Computed values

TiN(111) bearing a full monolayer of O on the next N sites, one third of them capped with H, vs. amorphous HfO2 at 6.7 OH/nm², initial uptake of tetrakis(dimethylamido)hafnium after the inhibitor acetylacetone (enol) (100 Pa; a layer with a one-molecule gap in each cell wherever it stays), 10 Pa precursor partial pressure
functional: transition-state theory on rev-vdW-DF2//r2SCAN+rVV10 (no better than guessing on published processes)
remark: this method missed its lab check on sticking probabilities; first steps on ideal surfaces, not a film's selectivity; one patch of a glass that a learned potential made; the limits are for a further step that takes 1 s or no time; this approach missed its lab check on selectivity; uptake on HfO2 is rough; uptake on oxidised TiN is rough
lower bound of log10 of the oxidized-TiN-to-HfO2 uptake-rate ratio at 150 °C: 10.9
lower bound of log10 of the oxidized-TiN-to-HfO2 uptake-rate ratio at 250 °C: 10.8
upper limit of the common logarithm of the ratio of the uptake rate on oxidized TiN to that on HfO2 at 150 °C: 20.4
upper limit of the common logarithm of the ratio of the uptake rate on oxidized TiN to that on HfO2 at 250 °C: 18.5